[PBEsol ΔSCF on r²SCAN+rVV10 geometries] dehydrated amorphous SiO2 with strained, exposed Si sites and 1.4 free OH/nm², Si atom (bonded to 3 H and N; one of 3 alike) of intact adsorbed trisilylamine, coverage 0.69 per nm² (remark: not checked against measurements; one small patch, and a learned potential made the glass; the surface is metastable, as it has a lower form; at best metastable, as a reacted form is lower): core-level Si 2p3/2 binding-energy shift (relative to Si bonded to 3 H and N in gaseous SiH3(NSi2H6)) = 0.55 eV
[PBEsol ΔSCF on r²SCAN+rVV10 geometries] OH-terminated amorphous Al2O3 (7.2 OH nm⁻²), Si atom (bonded to 4 F, and to O of the surface) of intact adsorbed SiF4, coverage 0.90 per nm² (remark: not checked against measurements; one small patch, and a learned potential made the glass; the surface is metastable, as it has a lower form; a bond of the surface opens): core-level Si 2p3/2 binding-energy shift (relative to Si bonded to 4 F in gaseous SiF4) = -2.41 eV
[HSE06 ΔSCF on r²SCAN+rVV10 geometries] hydroxyl-covered monoclinic HfO2(-111) with OH densities of 2.3 nm⁻² (terminal) and 2.3 nm⁻² (bridging), Si atom (bonded to 3 H and N, and to O of the surface) of intact adsorbed SiH3(NiPr2), coverage 0.76 per nm² (remark: not checked against measurements): core-level Si 2p3/2 binding-energy shift (relative to Si bonded to 3 H and N in gaseous SiH3(NiPr2)) = -0.46 eV
[r²SCAN ΔSCF on r²SCAN+rVV10 geometries] O(2×2)/Ru(0001) surface with hcp-site O at 1/4 ML coverage, Si atom (in H4NSi3; bonded to H and N, and to O and 2 Ru of the surface; one of 2 alike) of reacted trisilylamine (split into H4NSi3 (on O and Ru) and 5 × H (on Ru)), coverage 0.99 per nm² (remark: not checked against measurements; other products may be lower): core-level Si 2p3/2 binding-energy shift (relative to Si bonded to 3 H and N in gaseous SiH3(NSi2H6), after adding the adsorbate-free surface's work function) = -0.97 eV, initial-state part of the Si 2p3/2 shift (relative to Si bonded to 3 H and N in gaseous SiH3(NSi2H6), after adding the adsorbate-free surface's work function) = 1.94 eV, final-state (screening) part of the Si 2p3/2 shift (relative to Si bonded to 3 H and N in gaseous SiH3(NSi2H6), after adding the adsorbate-free surface's work function) = -2.91 eV